PBE-1/2 gives trirutile-type Al2TeO6 a DFT-1/2 bandgap (PBE functional) of 3.82 eV.